{"formula": "InSe2", "sg": "C2/m", "xc": "r2SCAN+rVV10", "lowest optic-mode frequency ω_opt,min [cm-1]": 29, "wavenumber of the highest vibrational mode at the Brillouin zone center with TO–LO splitting [cm-1]": 264}
{"formula": "Mn2FeCr3O8", "sg": "R-3m", "xc": "r2SCAN+U", "lowest optic-mode frequency ω_opt,min [cm-1]": 170}
{"formula": "CuV2O6", "sg": "P-1", "xc": "r²SCAN", "lowest optic-mode frequency ω_opt,min [cm-1]": 104}
{"formula": "LaDyIn2O6", "sg": "Pmn21", "xc": "r2SCAN+rVV10", "lowest optic-mode frequency ω_opt,min [cm-1]": 68, "wavenumber of the highest vibrational mode at the Brillouin zone center with TO–LO splitting [cm-1]": 642, "total hyperbolic bandwidth [cm-1]": 423, "wavenumber of the lowest infrared-active vibration [cm-1]": 95}
{"formula": "lithium vanadyl silicate (Li2VSiO5)", "sg": "P4/nmm", "xc": "r2SCAN+U", "lowest optic-mode frequency ω_opt,min [cm-1]": 104}
{"formula": "Al3VO6", "sg": "R3", "xc": "r2SCAN+U", "lowest optic-mode frequency ω_opt,min [cm-1]": 266}
{"formula": "LiV2O5", "sg": "Pmn2_1", "xc": "r2SCAN+U", "lowest optic-mode frequency ω_opt,min [cm-1]": 60}
{"formula": "tetragonal thallium indium diselenide", "sg": "I4/mcm", "xc": "r2SCAN+rVV10", "lowest optic-mode frequency ω_opt,min [cm-1]": 21, "wavenumber of the highest vibrational mode at the Brillouin zone center with TO–LO splitting [cm-1]": 235}
{"formula": "BaMn2O4", "sg": "P2_1/m", "xc": "r2SCAN+U", "lowest optic-mode frequency ω_opt,min [cm-1]": 70}
{"formula": "K2MnV2O7", "sg": "P-42_1m", "xc": "r2SCAN+U", "lowest optic-mode frequency ω_opt,min [cm-1]": 54}
{"formula": "inverse trirutile Cr2WO6", "sg": "P4_2/mnm", "xc": "r2SCAN+U+rVV10", "lowest optic-mode frequency ω_opt,min [cm-1]": 96}
{"formula": "Pb2Ti3O8", "sg": "C2/m", "xc": "r2SCAN+rVV10", "lowest optic-mode frequency ω_opt,min [cm-1]": 76, "wavenumber of the highest vibrational mode at the Brillouin zone center with TO–LO splitting [cm-1]": 713}
{"formula": "Ba2SmInSe5", "sg": "Cmc21", "xc": "r2SCAN+rVV10", "lowest optic-mode frequency ω_opt,min [cm-1]": 36, "wavenumber of the highest vibrational mode at the Brillouin zone center with TO–LO splitting [cm-1]": 248}
{"formula": "YZr5O12", "sg": "P1", "xc": "r²SCAN", "lowest optic-mode frequency ω_opt,min [cm-1]": 91}
{"formula": "CaMgF4", "sg": "Cmc2_1", "xc": "r2SCAN+rVV10", "lowest optic-mode frequency ω_opt,min [cm-1]": 78, "wavenumber of the highest vibrational mode at the Brillouin zone center with TO–LO splitting [cm-1]": 674, "total hyperbolic bandwidth [cm-1]": 458, "wavenumber of the lowest infrared-active vibration [cm-1]": 78}
{"formula": "Ca4MnO5", "sg": "C2/m", "xc": "r2SCAN+U", "lowest optic-mode frequency ω_opt,min [cm-1]": 111}
{"formula": "manganese aluminate spinel", "xc": "r2SCAN+U", "lowest optic-mode frequency ω_opt,min [cm-1]": 201}
{"formula": "Bi17W3O34", "sg": "P1", "xc": "r2SCAN+U+rVV10", "lowest optic-mode frequency ω_opt,min [cm-1]": 33}
{"formula": "silicon monoselenide (SiSe)", "sg": "Pnma", "xc": "r2SCAN+D4", "lowest optic-mode frequency ω_opt,min [cm-1]": 42, "wavenumber of the highest vibrational mode at the Brillouin zone center with TO–LO splitting [cm-1]": 350, "total hyperbolic bandwidth [cm-1]": 99.6, "wavenumber of the lowest infrared-active vibration [cm-1]": 120}
{"formula": "Li3V5O10", "sg": "P-1", "xc": "r2SCAN+U", "lowest optic-mode frequency ω_opt,min [cm-1]": -72}
{"formula": "Sr2V3O9", "sg": "Cc", "xc": "r2SCAN+U", "lowest optic-mode frequency ω_opt,min [cm-1]": 36}